Computed values

When a C atom (in C16H41HfN4; bonded to 3 H and C; C-C 1.53 Å; one of 7 alike) of reacted Hf(NEt2)4 (turned into C16H41HfN4 (with H from the slab, on O)) on amorphous SiO₂ surface at a coverage of 4.1 OH per nm² (surface coverage 0.34 nm⁻²) is calculated with HSE06 ΔSCF on r²SCAN+rVV10 geometries (remark: not checked against measurements; one small patch, and a learned potential made the glass; the surface is metastable, as it has a lower form; other products may be lower), the core-level C 1s binding-energy shift (relative to C bonded to 3 H and C in gaseous Hf(NEt2)4) is 0.26 eV.